DFT results

Within harmonic transition-state theory on optB88-vdW//rev-vdW-DF2, Mo(C6H6)(CO)3(ads) → Mo(CO)3(ads) + C6H6(ads) on O-covered Mo(110), initial O coverage 11.4 atoms nm⁻² (periodic surface cell of 1.75 square nanometres) (remark: the same calculation in rev-vdW-DF2 missed its lab check on clean surfaces' barriers; the layer has a lower arrangement that the search missed; the surface itself rearranges; the layer rearranges into a higher form than its reference, and a lower one may exist; only an estimate, as no saddle converged) is found to have a log10 of the probability of reaction per impinging gas molecule at 300 °C, provided the layer does not block it of -12.8.
Al in place of Hf at the 180° domain wall on (010) in polar orthorhombic (Pca21) HfO2 (with the tetragonal pattern reversed and the polar layers in register, which is locally Pbca, charge -1, defect at (0, 0, 0) of the non-polar parent's cell, one defect per 53 Å² of wall) was studied in HSE06 on r2SCAN+rVV10 geometries (remark: not checked against measurements; uncorrected for its images' field, which can attract the wall), where its binding energy of the defect to the domain wall, positive for attraction equals 0.011 eV and its magnitude of the defect energy difference between the two domains equals 0.000 eV.